- *NCCN → *CCN + *N over Ru(0001): harmonic transition-state theory on optB88-vdW//rev-vdW-DF2 (remark: the same calculation in rev-vdW-DF2 missed its lab check on barriers) log10 of the forward rate constant in s⁻¹ at 200 °C 8.1, log10 of the forward rate constant in s⁻¹ at 300 °C 8.9, log10 of the forward rate constant in s⁻¹ at 400 °C 9.5, log10 of the reverse rate coefficient in s⁻¹ per surface site at 300 °C, for unit coverages of the reacting species -3.4
- the reaction CH3C(CH)O* → CH3CCH* + O* on Mo(110): harmonic transition-state theory on r2SCAN+rVV10//rev-vdW-DF2 (remark: the same calculation in rev-vdW-DF2 missed its lab check on barriers) log10 of the forward rate constant in s⁻¹ at 200 °C 12.1, log10 of the forward rate constant in s⁻¹ at 300 °C 12.3, log10 of the forward rate constant in s⁻¹ at 400 °C 12.4, log10 of the reverse rate coefficient in s⁻¹ per surface site at 300 °C, for unit coverages of the reacting species -9.2
- reaction Ru(acac)(CO)2* → Ru(acac)(CO)* + CO* on Ru/Si-terminated CsCl-type RuSi(110), acac: acetylacetonate: harmonic transition-state theory on optB88-vdW//rev-vdW-DF2 (remark: the same calculation in rev-vdW-DF2 missed its lab check on barriers) log10 of the forward rate constant in s⁻¹ at 200 °C 8.7, log10 of the forward rate constant in s⁻¹ at 300 °C 9.6, log10 of the forward rate constant in s⁻¹ at 400 °C 10.3, log10 of the reverse rate coefficient in s⁻¹ per surface site at 300 °C, for unit coverages of the reacting species 8.0
- breakdown of Al(CH3)Cl2 already adsorbed on tungsten (110) into AlCl2* and CH3*: harmonic transition-state theory on RPBE//rev-vdW-DF2 (remark: no saddle, as the path falls straight to the products) log10 of the forward rate constant in s⁻¹ at 200 °C 7.9, log10 of the forward rate constant in s⁻¹ at 300 °C 8.6, log10 of the forward rate constant in s⁻¹ at 400 °C 9.1, log10 of the reaction probability per gas-surface collision at 300 °C 0.0
- AlHI* → AlI* + H* on Al/Rh-terminated RhAl(110): harmonic transition-state theory on rev-vdW-DF2 (remark: this method missed its lab check on barriers; a bond is so stretched that an adsorbate may be little more than its pieces) log10 of the forward rate constant in s⁻¹ at 200 °C 13.0, log10 of the forward rate constant in s⁻¹ at 300 °C 13.1, log10 of the forward rate constant in s⁻¹ at 400 °C 13.1
- Ir–Cl bond scission in IrCl* to give Ir* and Cl* on Si-modified Ir(111) (16.5 Si adatoms per nm²), 1.03 nm² cell: harmonic transition-state theory on optB88-vdW//rev-vdW-DF2 (remark: the same calculation in rev-vdW-DF2 missed its lab check on clean surfaces' barriers; the surface itself rearranges; the layer rearranges into a lower form than its reference; an adsorbed state may be short-lived; the layer has a lower arrangement that the search missed; the saddle has no imaginary mode on a rigid slab; counts from the reactant's rearranged layer; the top may be too high, as its layer is in a higher form than the reactant's; the layer is metastable) log10 of the forward rate constant in s⁻¹ at 200 °C 5.3, log10 of the forward rate constant in s⁻¹ at 300 °C 6.5, log10 of the forward rate constant in s⁻¹ at 400 °C 7.4
- step in which adsorbed N2H4 and adsorbed Cl react to give adsorbed NH2NH and adsorbed HCl on Rh(211): harmonic transition-state theory on r2SCAN+rVV10//rev-vdW-DF2 (remark: the same calculation in rev-vdW-DF2 missed its lab check on barriers; freeing the products takes more than this barrier; the slab's lower magnetic state isn't used; a reactant or product has no intact minimum) log10 of the site-normalized forward rate constant in s⁻¹ at unit coverages, 200 °C -4.2, log10 of the site-normalized forward rate constant in s⁻¹ at unit coverages, 300 °C -1.0, log10 of the site-normalized forward rate constant in s⁻¹ at unit coverages, 400 °C 1.3
- step in which adsorbed CH3CH(CH3)NC(CH3)O and adsorbed O react to give adsorbed CH3C(CH3)NC(CH3)O and adsorbed OH on Cu(111): harmonic transition-state theory on r2SCAN+rVV10//rev-vdW-DF2 (remark: the same calculation in rev-vdW-DF2 missed its lab check on barriers) log10 of the site-normalized forward rate constant in s⁻¹ at unit coverages, 200 °C 2.4, log10 of the site-normalized forward rate constant in s⁻¹ at unit coverages, 300 °C 4.3, log10 of the site-normalized forward rate constant in s⁻¹ at unit coverages, 400 °C 5.6, log10 of the reverse rate coefficient in s⁻¹ per surface site at 300 °C, for unit coverages of the reacting species 6.3